DFT results

formula  space group  case  theory  remark  1/(e·abs(mean R<sub>H</sub>)) at 295 K [×10²² cm⁻³]  Hall mobility per nm of mean free path at 295 K [cm2/V·s]
cubic Be<sub>5</sub>Pd  F-43m, #216  r2SCAN structure  r2SCAN with spin–orbit coupling + Boltzmann transport with a constant mean free path  the same calculation in r2SCAN missed its lab check  0.828  3.06
orthorhombic MoHfGe  Pnma, #62  r2SCAN structure, axes b < a < c  r2SCAN + Boltzmann transport with a constant mean free path  this method missed its lab check; the bands' parts of the mean Hall coefficient nearly cancel, so unequal scattering could change even its sign  3.90  0.692
Re3As7  Im-3m  r2SCAN structure  PBEsol + Boltzmann transport with a constant mean free path  the same calculation in r2SCAN missed its lab check; the mean Hall coefficient's sign depends on the scattering that is assumed  5.31  0.427
tetragonal InCu<sub>2</sub>Y<sub>2</sub>  P4/mbm, #127  r2SCAN structure  PBEsol + Boltzmann transport with a constant mean free path  the same calculation in r2SCAN missed its lab check  6.93  0.668
monoclinic MoAs<sub>2</sub> (molybdenum diarsenide)  C2/m, #12  r2SCAN structure, axes b < c < a  r2SCAN with spin–orbit coupling + Boltzmann transport with a constant mean free path  the same calculation in r2SCAN missed its lab check; so anisotropic that a polycrystal's value can lie far from the mean  2.87  0.796
rhombohedral Rh<sub>7</sub>La<sub>2</sub>  R-3m, #166  r2SCAN structure  r2SCAN + Boltzmann transport with a constant mean free path  this method missed its lab check; the bands' parts of the mean Hall coefficient nearly cancel, so unequal scattering could change even its sign; so anisotropic that a polycrystal's value can lie far from the mean  7.88  0.586
hexagonal BeZrSi  P6<sub>3</sub>/mmc, #194  r2SCAN structure  r2SCAN + Boltzmann transport with a constant mean free path  this method missed its lab check; the bands' parts of the mean Hall coefficient nearly cancel, so unequal scattering could change even its sign  0.690  2.15
B2 OsTi  Pm-3m, #221  r2SCAN structure  LAK + Boltzmann transport with a constant mean free path  the same calculation in r2SCAN missed its lab check  1.33  1.75